When the reaction Ge2H5* → GeH* + GeH4(g) (elimination from an adsorbed fragment; the group's GeH3 leaves with one of its own H atoms) at two bonded surface atoms (Si-Ge2H5 and Si-H) on Si(110) with H termination away from the reaction site (cell cross-section 1.25 nm² parallel to the surface) is calculated with r2SCAN+rVV10, the d(Ge–H) at the TS (bond formed) is 1.87 angstrom, the R(Ge-Ge) in the transition-state geometry, bond broken is 2.53 angstrom, the TS bond length of the Ge–H bond that is cleaved is 1.71 angstrom and the lower bound on the TS imaginary frequency is 355 cm⁻¹.